Pt2PdIn (space group I-4m2, no. 119)
functional: r2SCAN meta-GGA
Pt 5d electron count per atom (filled states): 9.1
band center ε_5d − EF of occupied Pt states: -2.87 eV
Pd 4d electron count per atom (filled states): 9.3
band center ε_4d − EF of occupied Pd states: -2.78 eV
In 5s electron count per atom (filled states): 1.1
band center ε_5s − EF of occupied In states: -6.58 eV

Rb3Ce2NpS6 (space group C2/m, no. 12)
functional: r2SCAN+rVV10
convex hull distance ΔE_hull: 0.0 meV per atom
cohesion energy: 4.94 eV per atom
mass density: 4.56 g/cm³
ΔHf (incl. SOC): -2.043 eV per atom

AsSeI (space group P21/c)
functional: r2SCAN+rVV10
formation energy: -0.18 eV per atom

Ta6PtSn (space group Pm-3, no. 200)
functional: r2SCAN meta-GGA
plasma frequency: 2.94 eV
vF,rms: 2.18 ×10⁵ m/s
ρλ: 14.5 ×10⁻¹⁶ Ω m²
spin polarisation of the current: -12 %

Sc6AsP3S2 (space group C2/m)
functional: r2SCAN meta-GGA
Bader partial charge averaged over Sc sites: 1.69 e
Bader partial charge averaged over As sites: -1.70 e
Bader partial charge averaged over P sites: -1.83 e
Bader partial charge averaged over S sites: -1.49 e

K2InVI6 (space group R3, no. 146)
functional: r2SCAN+U+rVV10
magnetization M: 0.00 μB/atom

Sr2Ti2O5 (space group Cc, no. 9)
functional: HSE06 hybrid DFT
calculated min. direct gap: 1.44 eV

Pt5In (space group C2/m, no. 12)
functional: r2SCAN meta-GGA
plasma frequency: 5.13 eV
vF,rms: 4.04 ×10⁵ m/s
ρλ: 8.83 ×10⁻¹⁶ Ω m²
plasma frequency along the direction where it is lowest: 3.87 eV
maximum plasma frequency: 5.70 eV
ρ × λ (best axis): 7.59 ×10⁻¹⁶ Ω m²

Bi3TeBr7 (space group P3m1, no. 156)
functional: r2SCAN+rVV10 shifted to the HSE06 gap
index of refraction at 589 nm for light polarized perpendicular to the c-axis: 2.75
refractive index n in the crystallographic c direction at λ = 589 nm: 2.63

InSbSe3 (space group Pnma, no. 62), 121Sb Mössbauer spectroscopy
functional: r2SCAN+rVV10
antimony isomer shift referenced to InSb: -5.75 mm/s
quadrupole coupling eQV_zz at the Sb site: 7.96 mm/s
EFG Vzz (Sb): -18.1 ×10²¹ V/m²
quadrupole asymmetry parameter for antimony: 0.15

Ca2Rh2GeSi (space group P4mm, no. 99)
functional: r2SCAN meta-GGA
EFG Vzz (Rh): -0.83 ×10²¹ V/m²
quadrupole asymmetry parameter for rhodium: 0.66
EFG Vzz (Ge): -2.35 ×10²¹ V/m²
quadrupole asymmetry parameter for germanium: 0.00
absolute value of the nuclear quadrupole coupling constant of germanium: 11.1 MHz
highest nuclear quadrupole resonance frequency of germanium: 1.85 MHz

LaRh5Ge2 (space group Immm, no. 71)
functional: r2SCAN meta-GGA
EFG Vzz (La): -1.70 ×10²¹ V/m²
quadrupole asymmetry parameter for lanthanum: 0.83
absolute value of the nuclear quadrupole coupling constant of lanthanum: 8.49 MHz
highest nuclear quadrupole resonance frequency of lanthanum: 1.68 MHz
EFG Vzz (Ge): 7.29 ×10²¹ V/m²
quadrupole asymmetry parameter for germanium: 0.42

Fr4US5 (space group I4, no. 79)
functional: r2SCAN shifted to the HSE06 gap+SOC
index of refraction at 589 nm for light polarized perpendicular to the c-axis: 2.44
refractive index n in the crystallographic c direction at λ = 589 nm: 2.22

Mg4Rh3 (space group I4/mmm, no. 139)
functional: r2SCAN meta-GGA
real part of the dielectric function at 633 nm: -5.7
dielectric loss factor ε″ at 633 nm wavelength: 13

Cu7P12S9Cl7 (space group P63mc)
functional: r2SCAN meta-GGA
nearest-neighbour bond length d(P–S): 2.08 angstrom
nearest-neighbour bond length d(Cu–P): 2.13 angstrom
nearest-neighbour bond length d(Cu–Cl): 2.26 angstrom

KAl(NH2)4 (space group C2221)
functional: r2SCAN meta-GGA
b-axis electron effective mass: 0.48 mₑ
electron m* (∥ a): 0.51 mₑ
conduction-band effective mass along c: 0.51 mₑ